Calculated properties

initially unpassivated copper (111) surface with hydrogen adsorbed to an areal density of 1.5 atoms/nm², removal of one surface atom as CuH(g), 0.66 nm^2 surface supercell
functional: r²SCAN+rVV10
remark: not checked against measurements; an upper bound
lowest removal energy found among the sites, with any ligands supplied by the surface: 4.80 eV

4H-SiC(0001), with one H on each top Si atom, after adsorbing 12.2 O per nm², removal of one surface atom as Si(g), 0.98 nm^2 surface supercell
functional: RPBE//r²SCAN+rVV10
remark: not checked against measurements; a rebuilt layer, which a real surface needn't reach; an upper bound; on the hexagonally stacked one of this polytype's two terraces
lowest removal energy found among the sites, with any ligands supplied by the surface: 11.79 eV

rearranged form of amorphous Al2O3 with OH, after adsorbing 0.9 HF per nm², removal of one surface atom as H2O(g), 1.11 nm² cell
functional: RPBE//r²SCAN+rVV10
remark: not checked against measurements; a rebuilt layer, which a real surface needn't reach; an upper bound; one patch of a glass that a learned potential made
lowest removal energy found among the sites, with any ligands supplied by the surface: 0.56 eV

Si(110) terminated with 1 ML H (one per top Si atom) and loaded with 2.4 HF/nm², removal of one surface atom as SiF2(g), 1.25 nm^2 surface supercell
functional: rev-vdW-DF2//r²SCAN+rVV10
remark: not checked against measurements; a rebuilt layer, which a real surface needn't reach; an upper bound
lowest removal energy found among the sites, with any ligands supplied by the surface: 1.63 eV

hydroxylated (101) surface of α-cristobalite SiO2, initially with 4.9 single silanol groups nm⁻², after adsorbing 4.9 HF nm⁻², removal of one surface atom as H2O(g), 1.63 nm^2 surface supercell
functional: HSE06//r²SCAN+rVV10
remark: not checked against measurements; an upper bound
lowest removal energy found among the sites, with any ligands supplied by the surface: 0.58 eV

fluorinated rutile-type TiO2(110) (restructured, F in on-top and bridging positions) after a surface uptake of 1.7 HF nm⁻², removal of one surface atom as H2O(g), 1.15 nm^2 surface supercell
functional: rev-vdW-DF2//r²SCAN+rVV10
remark: not checked against measurements; a rebuilt layer, which a real surface needn't reach; an upper bound; sensitive to the slab's thickness
lowest removal energy found among the sites, with any ligands supplied by the surface: 1.68 eV

initially bare TiN(100), after replacing 2.8 N per nm² by 3 Cl each, removal of one surface atom as TiCl4(g), 0.71 nm² cell
functional: rev-vdW-DF2//r²SCAN+rVV10
remark: not checked against measurements; a rebuilt layer, which a real surface needn't reach; an upper bound
lowest removal energy found among the sites, with any ligands supplied by the surface: 2.94 eV

HCl-adsorbed a-InGaZnO4 (12.0 HCl/nm², initially bare surface), removal of one surface atom as H2O(g), 1.16 nm^2 surface supercell
functional: HSE06//r²SCAN+rVV10
remark: not checked against measurements; a rebuilt layer, which a real surface needn't reach; an upper bound; one patch of a glass that a learned potential made
lowest removal energy found among the sites, with any ligands supplied by the surface: 1.16 eV

Si0.5Ge0.5(100)-(2×1), one H per dimer atom, with 4.9 HF nm⁻² adsorbed, removal of one surface atom as GeH2(g), 1.23 nm^2 surface supercell
functional: r²SCAN+rVV10
remark: not checked against measurements; a rebuilt layer, which a real surface needn't reach; an upper bound; one random arrangement of the alloy
lowest removal energy found among the sites, with any ligands supplied by the surface: 3.13 eV

NiAl(110) surface carrying 1.1 adsorbed sulfur atoms per nm², with no adsorbates beforehand, removal of one surface atom as Ni(g), 0.92 nm^2 surface supercell
functional: r²SCAN+rVV10
remark: not checked against measurements; an upper bound
lowest removal energy found among the sites, with any ligands supplied by the surface: 5.73 eV

GaAs(110) at zero adsorbate coverage, removal of one surface atom as Ga(g), 1.35 nm^2 surface supercell
functional: r²SCAN+rVV10
remark: not checked against measurements; an upper bound
lowest removal energy found among the sites, with any ligands supplied by the surface: 5.01 eV

initially bare Ir(111), after adsorbing 11.8 H per nm², removal of one surface atom as IrH(g), 0.76 nm² cell
functional: rev-vdW-DF2//r²SCAN+rVV10
remark: not checked against measurements; an upper bound
lowest removal energy found among the sites, with any ligands supplied by the surface: 7.70 eV

initially bare monoclinic HfO2(-111), after adsorbing 6.9 HBr per nm², removal of one surface atom as HfBr4(g), 1.31 nm² cell
functional: HSE06//r²SCAN+rVV10
remark: not checked against measurements; a rebuilt layer, which a real surface needn't reach; an upper bound
lowest removal energy found among the sites, with any ligands supplied by the surface: 2.42 eV

AlN(10-10), with one F on each top Al and one H on each top N, after replacing 2.2 N per nm² by 3 F each, removal of one surface atom as AlF3(g), 0.93 nm² cell
functional: RPBE//r²SCAN+rVV10
remark: not checked against measurements; a rebuilt layer, which a real surface needn't reach; an upper bound
lowest removal energy found among the sites, with any ligands supplied by the surface: 0.92 eV

initially unpassivated aluminum (111) surface with sulfur adsorbed to an areal density of 7.3 atoms/nm², removal of one surface atom as Al(g), 0.83 nm^2 surface supercell
functional: r²SCAN+rVV10
remark: not checked against measurements; a rebuilt layer, which a real surface needn't reach; an upper bound
lowest removal energy found among the sites, with any ligands supplied by the surface: 4.02 eV

HF-exposed hydroxylated m-ZrO2(-111) (starting surface 4.5 bridging OH/nm², HF uptake 0.8 per nm²), removal of one surface atom as H2O(g), 1.33 nm^2 surface supercell
functional: r²SCAN+rVV10
remark: not checked against measurements; a rebuilt layer, which a real surface needn't reach; an upper bound
lowest removal energy found among the sites, with any ligands supplied by the surface: 1.25 eV